Calculated properties

- GeSb2Se4 (R-3m): OFR2 calculated lowest direct band-gap energy E_dir 0.226 eV